| formula | symmetry | system | method | remark | ε(0) | lab value |
|---|---|---|---|---|---|---|
| ScInN2 | P3m1 | - | GGA-PBEsol | doubtful | 14 | - |
| GaAl3Sb2As2 | P-4m2 | - | GGA-PBEsol | doubtful | 15 | - |
| Ca4SO3 | Pm-3m | - | GGA-PBEsol | - | 104 | - |
| cubic potassium antimonide | - | - | GGA-PBEsol | doubtful | 17 | - |
| Al2NP | Pmc2_1 | - | GGA-PBEsol | doubtful | 12 | - |
| Cs2AgSbCl6 double perovskite | Fm-3m | - | GGA-PBEsol | - | 13 | - |
| CuAgAl2S4 | I-4 | - | GGA-PBEsol | - | 9 | - |
| KNaTe | P4/nmm | - | GGA-PBEsol | - | 9 | - |
| CuAu-ordered GaAlN2 | P-4m2 | - | GGA-PBEsol | - | 9 | - |
| titanium orthosilicate (TiSiO4) | I-4m2 | - | GGA-PBEsol | - | 14 | Ti0.5Si0.5O2 (alloy): static permittivity = 23 (sol-gel film calcined at 600 C, 0.5 kHz to 13 MHz, approximate) |
| 2H-silicon carbide | P6_3mc | biaxially strained by -1.5% in the (0001) plane | GGA-PBEsol | - | 10 | unstrained SiC (hexagonal (listed as wurtzite), P63mc): static permittivity = 10.32 |
| zinc germanium nitride (ZnGeN2) | R-3m | - | GGA-PBEsol | doubtful | 57 | - |
| ZrSnS4 | I-4 | - | GGA-PBEsol | - | 10 | - |
| KCuTe | P4/nmm | - | GGA-PBEsol | doubtful | 13 | - |
| Nb4Fe4Sb3As | P-43m | - | GGA-PBEsol | doubtful | 43 | - |